Calculated properties

Compound, Space group, System, Method, Remark, Result
Cs1 O1, Immm, "+3% uniaxial strain along [001], other dimensions held", GGA-PBEsol, -, "hole mass (harmonic mean over directions) 1.575 m_e; energy relative to the unstrained cell 3.000 meV/atom; uniaxial stress, positive in tension 1.366 GPa"
Mo1 Se2 Te2 W1, P-6m2, -, PBE+D3(BJ), -, hole mass (harmonic mean over directions) 0.769 m_e
Ag1 F4 Li1, P2_1/c, "+4.5% uniaxial strain along [100], other dimensions held", r²SCAN, doubtful, hole mass (harmonic mean over directions) 5.070 m_e
Zn2SSe, P-4m2, -, AM05, -, hole mass (harmonic mean over directions) 0.323 m_e; shear modulus (Hill average) 28.06 GPa; Young's modulus (Hill average) 75.20 GPa; elastic constant C33 103.8 GPa; elastic constant C44 38.90 GPa